We ran HISS on O-vacancy defect near the interface of an amorphous HfO₂ film on amorphous InGa₃Zn₂O₈ (1.7 Å into the amorphous InGa3Zn2O8 from interface 2, at a site bonded to 2 Ga + 1 In + 1 Zn) (remark: one site in one model; shallow levels aren't counted; a nearby site is lower; a lower state of another sort isn't counted; includes a wider rearrangement of the stack; a lower structure may be missing) and found that its stable charge with the Fermi level at the VBM of amorphous InGa3Zn2O8 is 2 e and its stable charge with the Fermi level at the CBM of amorphous InGa3Zn2O8 is 0.00 e.